Computed values

Compound; System; Theory; Remark; Result
monoclinic hafnium(IV) oxide; Si_Hf-Sc_Hf complex, charge 0, spin 1/2, about C1 symmetry, nucleus: Hf with 7 O at 2.05 to 2.24 Å, 3.1 Å from the atom with the most spin; HSE06 hybrid DFT; a lower, rearranged state exists; "spin-up minus spin-down electron count in the atom's Voronoi cell -0.004 electrons; N_d↑ − N_d↓ in the atom's PAW sphere -0.004 electrons"
rutile magnesium difluoride; Ru_i; r2SCAN with HSE06 band edges; "a lower state may be missing; less sure for a partly filled d or f shell; an unsure finite-size correction; the carriers may be the host's own; a charge may not be stable; the host's gap may be too narrow"; "(4+/3+) charge transition level above the VBM 0.85 eV; (4+/3+) charge transition level below the CBM 8.61 eV"